crystal & space group & system & functional & mean nearest-neighbour (NN) distance of molybdenum for a coordination number of 8 [Å] \\
\hline
ordered TaMo$_{1.5}$W$_{1.5}$ & Pmmn, no. 59 & 2 + 2 superlattice & r²SCAN & 2.759 \\